First-principles data

| formula | case | theory | remark | log10(R_Ru(0001)/R_Al2O3) for uptake at 150 °C | log10(R_Ru(0001)/R_Al2O3) for uptake at 250 °C | log10(R_Ru(0001)/R_Al2O3) for uptake at 350 °C |
|---|---|---|---|---|---|---|
| pair of bare Ru(0001) and, as its reference, amorphous Al2O3 with 7.2 OH/nm² | initial uptake of bis(2,4-dimethylpentadienyl)ruthenium with no inhibitor, under 10 Pa of precursor | transition-state theory on rev-vdW-DF2//r2SCAN+rVV10 (no better than guessing on published processes) | this method missed its lab check on sticking probabilities; first steps on ideal surfaces, not a film's selectivity; one patch of a glass that a learned potential made; the slab has a lower form; this approach missed its lab check on selectivity; uptake on Al2O3 may be too low; uptake on Ru(0001) may be too high | 10.2 | 9.4 | 8.8 |